InGaZnO$_4$ in a low-density amorphous state at 4.75 g/cm³, O atom (bonded to 2 Ga and 1 Zn; 3.84 Å from the defect) at an O vacancy (charge 0; the missing O was bonded to 1 In, 1 Ga and 1 Zn; nearest metals In at 1.7 Å, Ga at 1.7 Å, Zn at 2.4 Å, Ga at 3.0 Å and Zn at 3.7 Å) by r²SCAN (remark: such values missed their lab check; a learned potential made the glass) -> quadrupole coupling C_Q of ¹⁷O 4.81 MHz, field-gradient asymmetry η 0.26